DFT results

Formula & Space group & Method & States at the Fermi level per eV per atom of its element (Sc 3d) & States at the Fermi level per eV per atom of its element (Ag 4d) & States at the Fermi level per eV per atom of its element (Bi 6s) & States at the Fermi level per eV per atom of its element (Bi 6p) \\
\hline
ScAgBi$_{2}$ & P4/nmm, No. 129 & r²SCAN+rVV10 & 0.39 & 0.040 & 0.023 & 0.32 \\